First-principles data

Formula  Space group  Case  Theory  Result
orthorhombic Co5Ni3  Cmmm  uniaxial strain ∥ [100]: +2.25%  SCAN+rVV10  DOS within ~0.2 eV of E_F 0.792 states/eV per atom; spin polarization near the Fermi level -65.55 %; largest atomic spin magnetic moment 1.996 μB
monoclinic ordered CoVSe1.5S1.5  Pm  -  LAK  DOS within ~0.2 eV of E_F 0.416 states/eV per atom